First-principles data

| Crystal | System | Functional | Remark | Result |
|---|---|---|---|---|
| clean (110) surface of tungsten | MoCl5 adsorbed on a full inhibitor layer of octylphosphonic acid (bound by OctPO3H2 → PC8H18O3* + ½ H2; 5.4 per nm²), less one molecule per cell,, 1.48 nm² surface unit cell | r2SCAN+rVV10 | not checked against measurements; includes a rearrangement of the surface; the adsorbed precursor is ionized, so this holds only at about one per cell; the reference layer relaxed to a lower form | molecular adsorption energy (negative if bound) -1.61 eV |
| methylated amorphous SiO2 (a model of SiOCH), with 2.8 Si-CH3 and 1.4 OH per nm² | bis(acetylacetonato)dicarbonylruthenium adsorbed on a full inhibitor layer of acetic acid (bound by AcOH + OH* → C2H3O2* + H2O; 0.7 per nm²), 1.45 nm² cell | ωB97M-V//r2SCAN+rVV10 | not checked against measurements; crowded by its periodic images; one patch of a glass that a learned potential made; the slab may have a lower form | molecular adsorption energy (negative if bound) -1.04 eV |
| bare TiN(100) | H2 adsorbed on a full inhibitor layer of methanesulfonic acid (bound by MeSO3H → CH3SO3* + ½ H2; 5.6 per nm²), 1.78 nm² cell | RPBE//r2SCAN+rVV10 | r2SCAN+rVV10 missed its lab check on layers' densities and losses | molecular adsorption energy (negative if bound) 0.01 eV |
| clean (100) surface of copper | reaction RuO4 → RuO3* + O*, 1.01 nm² surface unit cell | r2SCAN+rVV10 | - | Bader charge of the reacting Cu atom at the transition state 0.14 e; Bader charge of the reacting Ru atom at the transition state 1.55 e; Bader charge of the reacting O atom at the transition state -1.06 e |